| Formula | System | Theory | Remark | Result |
|---|---|---|---|---|
| gas-phase reaction MoCl4(NCMe)2 + H2 → MoHCl3(NCMe)2 + HCl | NCMe: acetonitrile | PBE0-D3(BJ) | not checked against measurements | ΔH_rxn at 298 K 98.3 kJ/mol; ΔrS(298 K, 1 bar) 30 J/(mol K) |
| unsupported (100) nanosheet comprising 6 cationic layers of orthorhombic Pbcn-HfO₂ | Miller indices referred to a 4.9 × 5.7 × 5.2 Å cell, under -3% biaxial strain, clean surfaces | LDA on r²SCAN+rVV10 geometries | not checked against measurements | ΔE_bulk of the parent crystal at the same strain vs. the strain-free m-phase (P21/c) 191.4 meV per cation |
| crystalline InP (F-43m) containing 6.25 Ge_P impurities per hundred P sites (1.2×10²¹ cm⁻³) | periodic doping, neutral charge state, lattice vectors held at pristine r2SCAN+rVV10 values, SOC off | DFT (r2SCAN) | the same calculation in HSE06 missed its lab check | optical band gap widening of the undoped host with the same number of holes in the rigid-band model 0.519 eV; hole optical mass from rigid-band filling of the pure host to the same carrier concentration 0.540 m0; unscreened Drude plasma frequency of the pure host with equivalent rigid-band hole doping 1.77 eV |
| CO adsorbed on bare AlN(10-10) | coverage 1.08 per nm², intact | r²SCAN+rVV10 | - | shortest bond from adsorbate C to surface Al 2.15 Å; largest change in C-O bond length on adsorption 0.004 Å |
| OH on 2×1-reconstructed Si₀.₅Ge₀.₅(100) with both atoms of each dimer capped by one Cl | molecularly adsorbed at 0.82 per nm² | HSE06-D3//r²SCAN+rVV10 | not checked against measurements; one random arrangement of the alloy; a bond of the surface opens | adsorption energy, negative when adsorption is favourable -2.95 eV |
| shorted capacitor of polar (Pca21) Hf0.5Zr0.5O2 (001) on Ti-ended TiN(111) and under W(110) | 8 cation planes thick, ordered alloy, rock-salt TiN and bcc W strained to fit the film, abrupt single-domain model, polarization counted from cubic fluorite, polarized away from the top interface, at the interface that the polarization points toward | r²SCAN+rVV10 | not checked against measurements; the film became distorted at an interface; the film reconstructed here | N_contacts/A for O(film)–Ti(electrode) 22.7 per nm²; shortest O(film)–Ti(electrode) distance 2.09 Å; average O–Ti contact length (O in the film, Ti in the electrode) 2.18 Å; N_contacts/A for Hf(film)–Ti(electrode) 12.6 per nm²; shortest Hf(film)–Ti(electrode) distance 2.87 Å; average Hf–Ti contact length (Hf in the film, Ti in the electrode) 3.27 Å |
| wurtzite GaN alloyed with Zn and Zr at 25% and 25% of the cation sites, respectively | fully relaxed Ga₂₄Zn₁₂Zr₁₂N₄₈ supercell, one special quasi-random structure | r²SCAN+rVV10 | not checked against measurements | c-axis longitudinal acoustic velocity with piezoelectric stiffening 6.45 km/s |
| Ruddlesden-Popper Ca3Hf2O7 | (001) film at +2% biaxial strain, space group Cmc21 | r²SCAN+rVV10 | not checked against measurements | strain energy with respect to the stress-free structure 137.1 meV per formula unit; average in-plane stress (tensile positive) 5.6 GPa |
| amorphous multicomponent oxide with In, Ga and Zn cations in a mole ratio of 4:2:3 | O atom (of a hydroxyl; neighbours Zn at 2.02 Å (which has 5 O), Zn at 2.03 Å (4 O), In at 2.45 Å (6 O); H at 0.973 Å; 0.97 Å from the defect) at interstitial H (charge +1; as a hydroxyl; nearest metals Zn at 2.4 Å, In at 2.5 Å, Zn at 2.5 Å, In at 2.6 Å and In at 2.6 Å) | r²SCAN with half a core hole | such values missed their lab check; a learned potential made the glass | O K-edge XANES onset shift (same atom, with defect minus without) 2.49 eV; O K-edge XANES centroid shift (same atom, with defect minus without) 1.68 eV |
| underdense amorphous InGaZnO₄ of density 4.75 g/cm³ | In atom (bonded to 5 O at 2.07 to 2.27 Å), non-defective cell, melt-quench realization 3 | LAK on r²SCAN geometries | such values missed their lab check, which had only other elements; a learned potential made the glass | ¹¹⁵In quadrupolar coupling constant C_Q -215 MHz |
| host O atom near the interface of a-HfO₂ on a-In₂O₃ | 5.4 Å into the amorphous HfO2 from interface 1, total charge +1, reaction: O-H → H on another O, sought towards the channel's middle | r²SCAN + harmonic transition-state theory | one path at one site in one model; only H's modes are counted; no tunnelling; not checked against measurements | kH/kD for the forward reaction at 125 °C 4.0; kH/kD for the forward reaction at 400 °C 2.5; kinetic isotope effect on the reverse rate constant, kH/kD, at 125 °C 3.8; kinetic isotope effect on the reverse rate constant, kH/kD, at 400 °C 2.4 |
| SiH(NMe2)3 adsorbed on bare anatase TiO2(101) | coverage 0.86 per nm², reacted: its Si on 1 O, rearranged, and in the adsorbate 1 Si-H bond opened and 1 N-H bond formed | rev-vdW-DF2//r²SCAN+rVV10 | not checked against measurements; electrons probably enter the slab's conduction band, so it's sensitive to the cell and method; other products may be lower | reactive adsorption energy from the gas (negative if exothermic) -1.78 eV |
| aq. reaction producing H₂ + GeF₂(OH)(SiH₃) from H₂O + GeHF₂(SiH₃) | solutes in molecular (undissociated) form, 1 M in pure water, implicit solvation only | LC-ωPBE-D3(BJ)/SMD//B3LYP-D4 | checked against only a few measurements | free energy of reaction ΔGr (T = 25 °C) -19.9 kJ/mol |
| Ru_i in amorphous Si₃N₄ | defect charge +1, ensemble average over cells | r²SCAN+rVV10 on r²SCAN geometries | not checked against measurements; a learned potential made the glass; the guest binds to a flaw of the glass in some cells; a lower path may be missing | overall barrier to travel 10 Å from the most stable position 3.81 eV |
| an isolated pair of neutral Be and Lu atoms | lowest electronic state found, relative to the separate atoms | scalar-relativistic ωB97M-V | not checked against measurements | V(r = 0.45 Å) 627.0 eV; V(r = 0.5 Å) 457.0 eV; V(r = 0.6 Å) 258.5 eV; V(r = 0.7 Å) 156.2 eV; V(r = 0.8 Å) 97.42 eV; V(r = 0.9 Å) 61.52 eV |
| free-standing wurtzite (P6_3mc) GaN(0001) slab with 4 cation layers | 2×2 supercell, 3 F⁻ adsorbed on the positive surface and as many H⁺ on the negative surface per 35 Å² cell | r²SCAN+rVV10 | not checked against measurements; sensitive to the arrangement of H; the k-mesh can miss a band edge | electron affinity χ of the positively poled surface, referenced to the bulk conduction band minimum 5.27 eV; electron affinity E_vac − EC (bulk EC, surface with negative bound polarization charge) 2.07 eV |